First-principles data

hcp Re [P63/mmc], (11-20) surface, 11.0 Å film by DFT-r2SCAN => work function Φ 4.5 eV; vs lab value: work function 5.08 eV (single crystal, (11-20) face, clean surface, field emission)
FeSb2, (010) film, about 13 Å thick, with P for the outermost Sb by DFT-PBE => work function Φ 4.6 eV
Ba2N (dibarium nitride) [R-3m, rhombohedral], (11-20) face, t_film = 9.9 Å by DFT (LDA) => work function Φ 0.7 eV
ScZr2C3 [I4/mmm, tetragonal], (001) face, t_film = 13.8 Å by rev-vdW-DF2 => work function Φ 4.6 eV
NiAgCu2 [P2_1/m, monoclinic], (010) face, t_film = 7.9 Å by BLYP => work function Φ 4.1 eV
Ti2Te2P, atomically thin sheet by DFT (LDA) => work function Φ 5.2 eV
fluorite-type cobalt disilicide, (111) face, t_film = 6.1 Å by DFT-PBEsol => work function Φ 5.2 eV; vs lab value: CoSi2 (Fm-3m): work function 4.4 eV (approximate mid-value of reported values)
TiPBr, neutral phosphorus-on-titanium antisite (PTi) in a sheet, 36-atom supercell by DFT (LDA) (remark: doubtful) => work function Φ 4.8 eV
eta-AuSn4 [Ccce], (001) surface, 13.0 Å film by DFT-PBE => work function Φ 4.2 eV
CuIn4 [Ccce, orthorhombic], (110) face, t_film = 5.5 Å by DFT (LDA) => work function Φ 4.4 eV
TaSe2 (tantalum diselenide), atomically thin sheet by DFT-PBE => work function Φ 5.4 eV
As3P [R-3m], (10-11) surface, 5.4 Å film by DFT (LDA) => work function Φ 4.3 eV
CoPd3 [Pm-3m], (111) surface, 6.7 Å film by AM05 => work function Φ 5.0 eV
Mg3Cd [Pm-3m, cubic], (111) face, t_film = 7.5 Å by DFT-PBE => work function Φ 3.9 eV
Fe2Ni3 [C2/m, monoclinic], (100) face, t_film = 3.6 Å by DFT-PBEsol => work function Φ 4.3 eV
β-strontium disilicide [I4_1/amd, tetragonal], (110) face, t_film = 4.7 Å by r2SCAN+D4 => work function Φ 2.9 eV
Ti3Ag [Pm-3m, cubic], (111) face, t_film = 4.7 Å by DFT (LDA) => work function Φ 3.9 eV
NiSi (nickel monosilicide), (001) slab, thickness ≈ 11 Å by DFT-PBE => work function Φ 4.4 eV
TiSTe [P3m1, trigonal], atomically thin sheet, N = 2 layers by DFT (LDA) (remark: doubtful) => work function Φ 5.4 eV
NbWN2I2 [Cm, monoclinic], atomically thin sheet, N = 2 layers by DFT (LDA) (remark: doubtful) => work function Φ 3.6 eV
Ta2W2CN3 [Imm2], (100) surface, 7.3 Å film by DFT-r2SCAN => work function Φ 4.7 eV
CdO (cadmium oxide) [Fm-3m, cubic], (110) face, t_film = 5.1 Å by DFT-PBEsol => work function Φ 4.9 eV
GeSb (germanium antimonide) [Fm-3m, cubic], (001) face, t_film = 11.4 Å by optB88-vdW => work function Φ 4.8 eV
CoPdSi2 [P2_1, monoclinic], (100) face, t_film = 13.8 Å by DFT-PBE => work function Φ 4.7 eV
Sn2SeTe [R-3m, rhombohedral], (11-20) face, t_film = 6.5 Å by DFT (LDA) => work function Φ 4.6 eV
MoS2 (molybdenum disulfide), substitutional bromine impurity at the sulfur site (BrS) in a sheet, sublattice concentration 1/24 by DFT-PBE (remark: doubtful) => work function Φ 4.1 eV
LiNiAl2 [Fm-3m, cubic], (110) face, t_film = 8.3 Å by DFT-PBE => work function Φ 3.6 eV
Nb2W3Mo2 [C2/m, monoclinic], (100) face, t_film = 14.8 Å by DFT-r2SCAN => work function Φ 3.8 eV
PtNi2Si6 [P-3m1, trigonal], (11-20) face, t_film = 5.9 Å by DFT-r2SCAN => work function Φ 5.0 eV
Cu (copper), (001) face, t_film = 3.6 Å by r2SCAN+rVV10 => work function Φ 4.8 eV; vs lab value: work function 4.6 eV (single crystal, (001) face)
AuAl [Pnma], (001) surface, 6.3 Å film by DFT-PBEsol => work function Φ 4.2 eV
WMo [Cmmm, orthorhombic], (010) face, t_film = 13.4 Å by DFT (LDA) => work function Φ 5.0 eV